According to DFT (PBE), orthorhombic V2O5 (vanadium pentoxide) (Pbam, #55) (remark: doubtful: it includes the strain energy of another functional's geometry) has a formation energy of -2.25 eV/atom. As measured, V2O5 (Pmmn) has a formation enthalpy of -373 kcal/mol, or -2.311 eV/atom (298 K). At the DFT (PBE) level, LiPdGa2 (Fm-3m) shows a formation energy of -0.53 eV/atom. At the DFT (PBE) level, monoclinic PtRu3GeSi3 (Pm, #6) shows a formation energy of -0.53 eV/atom. According to WC, orthorhombic ZrNbO4 (Pmc2_1, #26) (remark: doubtful: it includes the strain energy of another functional's geometry) has a formation energy of -3.07 eV/atom.